crystal, system, theory, remark, result
isolated slab with 6 metal-atom layers built from bulk P21/c ZrO2 in the (-111) orientation, "no surface passivation, Ba incorporated on Zr sites of the second cation layer from the top, 1 per 44 Å² cell along with 1 oxygen vacancy", r²SCAN+rVV10, not checked against measurements, "doping energy per Ba atom, rock-salt BaO source and m-ZrO2 sink 1.443 eV per Ba; vacuum-level offset of the doped film minus that of the undoped film (dopant-side face relative to the opposite face) -0.41 eV"
unsupported (001) nanosheet comprising 6 cationic layers of orthorhombic Pca21-Hf0.5Zr0.5O2, "polar axis c, Hf and Zr in alternating planes, 1×2 cell, with 2 OH⁻ on the positive face and 2 H⁺ on the negative face, doped with 1 Ba for Hf and 1 O vacancy per 53 Å² cell, dopants in the outermost cation layer at the negative face", PBEsol on r²SCAN+rVV10 geometries, not checked against measurements, "doping energy per Ba atom, rock-salt BaO source and m-HfO2 sink -2.066 eV per Ba"